DFT results

Calculations on an In atom (bonded to 4 O; 3.67 Å from the defect) at an O vacancy with one H 3.1 Å away (charge -1; as H on metal; the missing O was bonded to 4 In; the metals nearest to the vacant site are In at 1.7 Å, In at 1.9 Å, In at 2.2 Å, In at 3.1 Å and In at 3.7 Å) in amorphous indium gallium zinc oxide with an atomic ratio of In:Ga:Zn = 10:1:1 with HSE06 on r2SCAN geometries (remark: such values missed their lab check, which had only other elements; a learned potential made the glass; it may ionize in a larger cell; metals trap two of the electrons, and in HSE06 such forms are almost never as stable as charge +1) yield a quadrupole coupling constant C_Q of ¹¹⁵In of 113 MHz. Calculations on an In atom (bonded to 6 O at 2.10 to 2.34 Å) in amorphous In-Ga-Zn oxide (In:Ga:Zn = 3:2:1) (defect-free, quenched sample 8) with r2SCAN (remark: such values missed their lab check, which had only other elements; a learned potential made the glass) yield a quadrupole coupling constant C_Q of ¹¹⁵In of 180 MHz and a ηQ of 0.84. With HSE06 on r2SCAN geometries, we obtain for an In atom (bonded to 5 O; 3.54 Å from the defect) at an O vacancy (charge 0; the missing O was bonded to 2 In, 1 Ga and 1 Zn; nearest metals Zn at 1.6 Å, Ga at 1.7 Å, In at 2.4 Å, In at 2.6 Å and In at 3.5 Å) in amorphous indium gallium zinc oxide with an atomic ratio of In:Ga:Zn = 2:3:1 (remark: such values missed their lab check, which had only other elements; a learned potential made the glass) a quadrupole coupling constant C_Q of ¹¹⁵In of 225 MHz. With LAK on r2SCAN geometries, we obtain for an In atom (bonded to 6 O; to 5 O without the defect; 3.02 Å from the defect) at an O vacancy with two H 3.5 and 4.1 Å away (charge 0; as two H on metals; the missing O was bonded to 1 In and 2 Ga; the metals nearest to the vacant site are Ga at 2.0 Å, In at 2.0 Å, Ga at 2.3 Å, In at 3.0 Å and In at 3.5 Å) in amorphous In-Ga-O with In:Ga = 1:2 (remark: such values missed their lab check, which had only other elements; a learned potential made the glass) a quadrupole coupling constant C_Q of ¹¹⁵In of -168 MHz. With HSE06 on r2SCAN geometries, we obtain for an In atom (bonded to 7 O; 3.61 Å from the defect) at interstitial H (charge -1; as H on metal; nearest metals Ga at 1.7 Å, In at 2.2 Å, In at 2.8 Å, Ga at 2.9 Å and Ga at 3.1 Å) in amorphous In-Ga-O with In:Ga = 2:1 (remark: such values missed their lab check, which had only other elements; a learned potential made the glass; the structure isn't a minimum in HSE06; usually not the lowest form at this charge) a quadrupole coupling constant C_Q of ¹¹⁵In of -247 MHz. With LAK on r2SCAN geometries, we obtain for an In atom (bonded to 6 O; 3.89 Å from the defect) at interstitial H (charge -1; as a hydroxyl; nearest metals In at 2.6 Å, In at 2.7 Å, In at 2.7 Å, In at 3.0 Å and In at 3.1 Å) in amorphous In-Zn-O with In:Zn = 5:1 (remark: such values missed their lab check, which had only other elements; a learned potential made the glass; it may ionize in a larger cell; metals trap two of the electrons, and in HSE06 such forms are almost never as stable as charge +1; includes a lasting rearrangement of the glass) a quadrupole coupling constant C_Q of ¹¹⁵In of 141 MHz. Calculations on an In atom (with a share of the trapped electrons; neighbours O at 2.15, 2.18, 2.20 and 2.47 Å; nearest metal Ga at 2.70 Å; 2.86 Å from the defect) at interstitial H (charge -1; as a hydroxyl; nearest metals Ga at 2.3 Å, Ga at 2.5 Å, In at 2.6 Å, Ga at 2.6 Å and In at 2.9 Å) in amorphous In-Ga oxide (In:Ga = 1:1) with r2SCAN (remark: such values missed their lab check, which had only other elements; a learned potential made the glass; metals trap two of the electrons, and in HSE06 such forms are almost never as stable as charge +1; includes a lasting rearrangement of the glass; the sign means little, as η is near 1) yield a quadrupole coupling constant C_Q of ¹¹⁵In of 230 MHz and a ηQ of 0.92. Calculations on an In atom (bonded to 5 O at 2.08 to 2.24 Å) in amorphous In-Zn-O with In:Zn = 2:1 (defect-free, quenched sample 4) with r2SCAN (remark: such values missed their lab check, which had only other elements; a learned potential made the glass) yield a quadrupole coupling constant C_Q of ¹¹⁵In of 323 MHz and a ηQ of 0.12. Calculations on an In atom (bonded to 5 O; to 6 O without the defect; 3.83 Å from the defect) at interstitial H (charge +1; as a hydroxyl; nearest metals Ga at 2.2 Å, In at 2.6 Å, In at 3.0 Å, Ga at 3.1 Å and In at 3.2 Å) in amorphous In-Ga oxide (In:Ga = 3:1) with r2SCAN (remark: such values missed their lab check, which had only other elements; a learned potential made the glass) yield a quadrupole coupling constant C_Q of ¹¹⁵In of 211 MHz and a ηQ of 0.80. Calculations on an In atom (bonded to 5 O; 3.74 Å from the defect) at an O vacancy (charge 0; the missing O was bonded to 1 In and 3 Zn; nearest metals Zn at 1.5 Å, Zn at 1.6 Å, Zn at 1.6 Å, In at 2.4 Å and Zn at 3.6 Å) in amorphous indium gallium zinc oxide with an atomic ratio of In:Ga:Zn = 1:1:4 with LAK on r2SCAN geometries (remark: such values missed their lab check, which had only other elements; a learned potential made the glass) yield a quadrupole coupling constant C_Q of ¹¹⁵In of 152 MHz. With HSE06 on r2SCAN geometries, we obtain for an In atom (bonded to 6 O; 2.71 Å from the defect) at interstitial H (charge +1; as a hydroxyl; nearest metals In at 2.5 Å, In at 2.5 Å, In at 2.6 Å, In at 2.7 Å and In at 3.5 Å) in amorphous In-Zn-O with In:Zn = 1:2 (remark: such values missed their lab check, which had only other elements; a learned potential made the glass; includes a lasting rearrangement of the glass; the sign means little, as η is near 1) a quadrupole coupling constant C_Q of ¹¹⁵In of 159 MHz. With r2SCAN, we obtain for an In atom (bonded to 6 O; 2.85 Å from the defect) at interstitial H (charge -1; as a hydroxyl; nearest metals Ga at 2.4 Å, In at 2.7 Å, In at 2.7 Å, In at 2.9 Å and In at 3.1 Å) in amorphous indium gallium zinc oxide with an atomic ratio of In:Ga:Zn = 4:1:1 (remark: such values missed their lab check, which had only other elements; a learned potential made the glass; metals trap two of the electrons, and in HSE06 such forms are almost never as stable as charge +1; includes a lasting rearrangement of the glass) a quadrupole coupling constant C_Q of ¹¹⁵In of -285 MHz and a ηQ of 0.62. Calculations on an In atom (bonded to 6 O; 3.83 Å from the defect) at interstitial H (charge -1; as H on metal; nearest metals Zn at 1.6 Å, Zn at 1.6 Å, In at 2.9 Å, In at 2.9 Å and In at 3.2 Å) in amorphous In-Zn-O with In:Zn = 1:1 with r2SCAN (remark: such values missed their lab check, which had only other elements; a learned potential made the glass; usually not the lowest form at this charge; includes a lasting rearrangement of the glass) yield a quadrupole coupling constant C_Q of ¹¹⁵In of 296 MHz and a ηQ of 0.36. With HSE06 on r2SCAN geometries, we obtain for an In atom (with a share of the trapped electrons; neighbours O at 2.13, 2.29, 2.34, 2.56 and 2.57 Å; nearest metal Zn at 2.61 Å; 2.85 Å from the defect) at interstitial H (charge -1; as a hydroxyl; nearest metals Zn at 2.5 Å, Zn at 2.6 Å, Zn at 2.6 Å, Ga at 2.7 Å and In at 2.7 Å) in amorphous In-Ga-Zn oxide (In:Ga:Zn = 2:1:3) (remark: such values missed their lab check, which had only other elements; a learned potential made the glass; it may ionize in a larger cell; metals trap two of the electrons, and in HSE06 such forms are almost never as stable as charge +1) a quadrupole coupling constant C_Q of ¹¹⁵In of -336 MHz and a ηQ of 0.41. Calculations on an In atom (bonded to 6 O at 2.08 to 2.34 Å) in amorphous In-Ga-O with In:Ga = 1:5 (defect-free, quenched sample 8) with HSE06 on r2SCAN geometries (remark: such values missed their lab check, which had only other elements; a learned potential made the glass) yield a quadrupole coupling constant C_Q of ¹¹⁵In of 247 MHz. With HSE06 on r2SCAN geometries, we obtain for an In atom (bonded to 5 O; 3.20 Å from the defect) at an O vacancy (charge +2; the missing O was bonded to 3 In; nearest metals In at 2.2 Å, In at 2.3 Å, In at 2.4 Å, In at 3.1 Å and In at 3.2 Å) in glassy In2O3 (remark: such values missed their lab check, which had only other elements; a learned potential made the glass) a quadrupole coupling constant C_Q of ¹¹⁵In of -307 MHz. Calculations on an In atom (bonded to 5 O; 3.67 Å from the defect) at an O vacancy with one H 4.1 Å away (charge +1; as H on metal; the missing O was bonded to 2 Ga and 1 Zn; the metals nearest to the vacant site are Zn at 2.0 Å, Ga at 2.5 Å, Ga at 3.3 Å, In at 3.6 Å and In at 3.7 Å) in amorphous InGaZnO4 of low density (4.75 g/cm³) with LAK on r2SCAN geometries (remark: such values missed their lab check, which had only other elements; a learned potential made the glass; includes a lasting rearrangement of the glass) yield a quadrupole coupling constant C_Q of ¹¹⁵In of 304 MHz. Calculations on an In atom (bonded to 5 O; 2.94 Å from the defect) at an O vacancy (charge +2; the missing O was bonded to 2 In and 2 Zn; nearest metals Zn at 2.3 Å, Zn at 2.4 Å, In at 2.4 Å, In at 2.7 Å and Zn at 2.9 Å) in amorphous In-Zn-O with In:Zn = 1:5 with LAK on r2SCAN geometries (remark: such values missed their lab check, which had only other elements; a learned potential made the glass) yield a quadrupole coupling constant C_Q of ¹¹⁵In of 287 MHz. Calculations on an In atom (bonded to 5 O and 1 H; to 5 O without the defect; 2.01 Å from the defect) at interstitial H (charge -1; as H on metal; nearest metals Zn at 1.6 Å, Zn at 1.9 Å, In at 2.0 Å, Zn at 2.2 Å and In at 3.4 Å) in amorphous In-Ga-Zn oxide (In:Ga:Zn = 5:1:6) with r2SCAN (remark: such values missed their lab check, which had only other elements; a learned potential made the glass; usually not the lowest form at this charge) yield a quadrupole coupling constant C_Q of ¹¹⁵In of 173 MHz and a ηQ of 0.53. Calculations on an In atom (neighbours O at 2.09, 2.15, 2.19, 2.19 and 2.30 Å; H at 1.83 Å; nearest metal Ga at 3.00 Å; 1.83 Å from the defect) at an O vacancy holding two H (charge 0; as two H on metals; the missing O was bonded to 1 In, 1 Ga and 2 Zn; nearest metals Zn at 1.9 Å, Zn at 2.0 Å, In at 2.2 Å, Ga at 2.3 Å and Ga at 3.6 Å) in amorphous indium gallium zinc oxide with an atomic ratio of In:Ga:Zn = 1:4:1 with LAK on r2SCAN geometries (remark: such values missed their lab check, which had only other elements; a learned potential made the glass; includes a lasting rearrangement of the glass) yield a quadrupole coupling constant C_Q of ¹¹⁵In of -131 MHz and a ηQ of 0.53. With HSE06 on r2SCAN geometries, we obtain for an In atom (bonded to 5 O at 2.04 to 2.17 Å) in amorphous indium gallium zinc oxide with an atomic ratio of In:Ga:Zn = 1:3:2 (defect-free, quenched sample 6) (remark: such values missed their lab check, which had only other elements; a learned potential made the glass) a quadrupole coupling constant C_Q of ¹¹⁵In of 301 MHz. Calculations on an In atom (bonded to 5 O; 3.31 Å from the defect) at interstitial H (charge -1; as H on metal; nearest metals In at 1.8 Å, In at 1.9 Å, In at 3.1 Å, In at 3.3 Å and Ga at 3.4 Å) in amorphous In-Ga-Zn oxide (In:Ga:Zn = 3:1:1) with LAK on r2SCAN geometries (remark: such values missed their lab check, which had only other elements; a learned potential made the glass; usually not the lowest form at this charge) yield a quadrupole coupling constant C_Q of ¹¹⁵In of 225 MHz.